DFT results

* amorphous SiO2 with 4.1 OH per nm², MoO2Cl2 adsorbed on a full inhibitor layer of (dimethylamino)trimethylsilane (bound by SiMe3(NMe2) + H* → SiC3H9* + C2H7N; 2.8 per nm²), less one molecule per cell,, 1.45 nm² cell: transition-state theory on HSE06-D3(BJ)//r²SCAN+rVV10 (remark: not checked against measurements; one patch of a glass that a learned potential made; the slab has a lower form; with estimated vibrations) log10 of the rate constant for non-dissociative desorption in s⁻¹ at 250 °C 11.8, log10 of the rate constant for non-dissociative desorption in s⁻¹ at 400 °C 13.0